formula, symmetry, case, method, result
SnIn2As, P6_3/mmc, -, hybrid DFT (HSE06), bulk modulus 51 GPa
NbV4Rh, F-43m, -, DFT (PBEsol), volume 13.9 Å³ per atom
CrLi2Cl4, C2/m, -, hybrid DFT (HSE06), formation energy -1.72 eV per atom
Pb3HgSe2Te2, Cmmm, (010)-plane biaxial strain: +2.4%, SevenNet-l3i5 (machine-learned potential), "energy relative to the unstrained cell 11.46 meV/atom; mean in-plane stress, positive in tension 2.279 GPa"